Ba2Ti13O22 (Cmce), F substituting for O (site 5 of 7), 1 in 44 / DFT-r2SCAN / unit-cell edge length a 11.64 Å / cell parameter along the b axis 10.02 Å / lattice parameter c 14.10 Å / mean dopant-site bond length (CN = 4) 2.193 Å / relative variation of the volume per atom 0.482 %
Co7Ni5 (Pmm2, No. 25) / DFT-r2SCAN / unit-cell edge length a 2.460 Å / cell parameter along the b axis 7.410 Å / lattice parameter c 6.989 Å
Rb2AgAuH6 (I4/mmm, No. 139), Ge substituting for Au, 1-in-4 replacement / DFT-r2SCAN / unit-cell edge length a 5.876 Å / lattice parameter c 9.087 Å / mean dopant-site bond length (CN = 4) 1.642 Å / relative variation of the volume per atom -2.804 %
CaH2PbO2Br2 (Cm) / DFT-r2SCAN / unit-cell edge length a 11.49 Å / cell parameter along the b axis 3.939 Å / lattice parameter c 7.367 Å
CsBr3 (R-3m, No. 166) / DFT-HSE06 / unit-cell edge length a 6.655 Å / lattice parameter c 12.57 Å / calculated density 3.851 g cm⁻³ / mean nearest-neighbour distance 2.841 Å / minimum interatomic distance 2.539 Å
Y4AsSe3 (I4/mmm), P substituting for Se (site 1 of 2), 1 in 12 / DFT-r2SCAN / unit-cell edge length a 5.767 Å / lattice parameter c 11.56 Å / mean dopant-site bond length (CN = 6) 2.801 Å / relative variation of the volume per atom -0.292 %
Pd3Au3Ga2 (P-62m, No. 189), Ni substituting for Pd, 1-in-9 replacement / DFT-r2SCAN / unit-cell edge length a 6.975 Å / lattice parameter c 2.967 Å / mean dopant-site bond length (CN = 12) 2.758 Å / relative variation of the volume per atom -1.244 %
GaS (R-3m), Li substituting for Ga, 1 in 14 / r2SCAN+rVV10 / unit-cell edge length a 3.634 Å / lattice parameter c 22.71 Å / mean dopant-site bond length (CN = 4) 2.365 Å / relative variation of the volume per atom 0.163 %